crystal & space group & system & theory & remark & surface energy γ [J m⁻²] \\
\hline
TiOF & P2$_{1}$/c & (100) facet & r2SCAN+rVV10 & - & 0.93 \\
YBi2Se4 & R-3m & (0001) surface & r2SCAN+D4 & - & 0.13 \\
Sn$_{5}$PoTe$_{4}$ & R3m & (11$\bar{2}$0) facet & r2SCAN+rVV10 & - & 0.43 \\
Cd$_{2}$InAsS$_{2}$ & Cmc2$_{1}$ & (010) facet & DFT-r2SCAN & - & 0.44 \\
MnFe$_{2}$CoAl$_{4}$ & P4/mmm & (001) facet & DFT-r2SCAN & - & 2.11 \\
ordered Sn$_{0.5}$Ge$_{0.5}$O$_{2}$ & P2/c & (111) facet & DFT-r2SCAN & - & 1.45 \\
CsBr$_{2}$Cl$_{5}$ & P$\bar{1}$ & (010) facet & r2SCAN+rVV10 & perhaps lowered by a distortion & 0.12 \\
Ca2GeSe3 & P-3m1 & (10-12) surface & r2SCAN+rVV10 & - & 0.46 \\
ordered CsMg$_{0.5}$Cd$_{0.5}$Br$_{3}$ & Fm$\bar{3}$m & (100) facet & r2SCAN+rVV10 & - & 0.29 \\
OsGaAl & Fdd2 & (111) facet & DFT-r2SCAN & may be polar & 2.07 \\
zinc-blende GeSi & F-43m & (210) surface & DFT-r2SCAN & - & 1.41 \\
ordered Hf$_{1.5}$Zr$_{1.5}$N$_{4}$ & Pmmn & (010) facet & DFT-r2SCAN & may be polar & 1.79 \\
Cu5Al9TiS20 & R-3m & (10-14) surface & DFT-r2SCAN & - & 0.57 \\
ordered Hg$_{0.5}$Cd$_{0.5}$In & P4/mmm & (110) facet & DFT-r2SCAN & - & 0.31 \\
CdSbP & P4$_{1}$ & (103) facet & DFT-r2SCAN & may be polar & 0.44 \\
Na$_{4}$Au$_{2}$O & I4/mmm & (110) facet & DFT-r2SCAN & - & 0.36 \\